Simulation summary

[a mean-field microkinetic model on rev-vdW-DF2 (worse than guessing on published processes)] MoI4/Si3H8 thermal ALD of MoSi2 on Mo/Si-terminated tetragonal MoSi2(110), doses: 10 Pa for 2 s then 100 Pa for 10 s, with 5 s purges (remark: this model missed its lab check; growth from the precursor alone may be false; some by-products' volatility is assumed; self-limited growth; the outcome rests on a by-product's vapour pressure, which is very unsure): net growth per cycle of molybdenum at a deposition temperature of 400 °C = 4.9 atoms/nm², net growth per cycle of silicon at a deposition temperature of 400 °C = 9.8 atoms/nm²